First-principles data

Q: What does PBE+D3(BJ) give for Mg2CaHgO4 [R3m]?
A: The calculated bandgap is 1.27 eV.

Q: What does HSE06 hybrid DFT give for K3GaSe3 [P21/c]?
A: The calculated bandgap is 3.02 eV.